First-principles data

* α-cristobalite SiO2(101) with 4.9 single silanols per nm², reaction O-H* + SiF4 → O-SiF3* + HF (first ligand exchange), 1.63 nm² cell: r²SCAN+rVV10 H-F distance at the transition state (a bond that the reaction forms) 1.40 Å, Si-O distance at the transition state (a bond that the reaction forms) 1.69 Å, H-O distance at the transition state (a bond that the reaction forms) 1.03 Å, O-H distance at the transition state (a bond that the reaction breaks, shorter of two) 1.05 Å, O-H distance at the transition state (a bond that the reaction breaks, longer of two) 1.62 Å, Si-F distance at the transition state (a bond that the reaction breaks) 1.77 Å